DFT results

yttrium aluminum scandium nitride (YAl2Sc4N7) (C2/m, monoclinic) / revPBE / calculated electronic band gap: 0.48 eV
Pt, (001) surface slab, around 10 angstroms thick, outermost platinum swapped out for nickel / DFT (PBE) / calculated electronic band gap: 0.00 eV